gas-phase ligand-exchange reaction Ti(CH3)Cl3 + Zn(C2H5)2 → Ti(C2H5)Cl3 + Zn(C2H5)(CH3) by transition-state theory with Eckart tunneling on PW6B95-D3(BJ)//ωB97X-D3(BJ) (remark: not checked against measurements; a lower saddle may exist) => log10 of the rate constant in cm³ molecule⁻¹ s⁻¹ (100 °C, high-pressure limit) -18.4, log10 of the rate constant in cm³ molecule⁻¹ s⁻¹ (200 °C, high-pressure limit) -17.9, log10 of the rate constant in cm³ molecule⁻¹ s⁻¹ (300 °C, high-pressure limit) -17.6, log10 of the rate constant in cm³ molecule⁻¹ s⁻¹ (400 °C, high-pressure limit) -17.4
gas-phase ligand-exchange reaction WOF4 + Ga(CH3)3 → WO(CH3)F3 + Ga(CH3)2F by transition-state theory with Eckart tunneling on r²SCAN-D4//ωB97X-D3(BJ) (remark: not checked against measurements; a lower saddle may exist) => log10 of the rate constant in cm³ molecule⁻¹ s⁻¹ (100 °C, high-pressure limit) -17.3, log10 of the rate constant in cm³ molecule⁻¹ s⁻¹ (200 °C, high-pressure limit) -16.8, log10 of the rate constant in cm³ molecule⁻¹ s⁻¹ (300 °C, high-pressure limit) -16.4, log10 of the rate constant in cm³ molecule⁻¹ s⁻¹ (400 °C, high-pressure limit) -16.1
gas-phase reaction MoO2(acac)2 + SiH3NHSiH3 → MoO(N(SiH3)2)(acac)2(OH), second reactant: a molecular model of an imide bridge; surface modeled: silicon nitride; acac: acetylacetonate by transition-state theory with Eckart tunneling on r²SCAN-D4//ωB97X-D3(BJ) (remark: not checked against measurements; part of the path wasn't followed, so the barrier may be higher) => log10 of the rate constant in cm³ molecule⁻¹ s⁻¹ (100 °C, high-pressure limit) -30.1, log10 of the rate constant in cm³ molecule⁻¹ s⁻¹ (200 °C, high-pressure limit) -27.4, log10 of the rate constant in cm³ molecule⁻¹ s⁻¹ (300 °C, high-pressure limit) -25.5, log10 of the rate constant in cm³ molecule⁻¹ s⁻¹ (400 °C, high-pressure limit) -24.1
gas-phase ligand-exchange reaction ZrF4 + SiH2I2 → ZrF3I + SiH2FI by transition-state theory with Eckart tunneling on ωB97M-V//ωB97X-D3(BJ) (remark: not checked against measurements) => log10 of the rate constant in cm³ molecule⁻¹ s⁻¹ (100 °C, high-pressure limit) -19.9, log10 of the rate constant in cm³ molecule⁻¹ s⁻¹ (200 °C, high-pressure limit) -18.7, log10 of the rate constant in cm³ molecule⁻¹ s⁻¹ (300 °C, high-pressure limit) -18.0, log10 of the rate constant in cm³ molecule⁻¹ s⁻¹ (400 °C, high-pressure limit) -17.4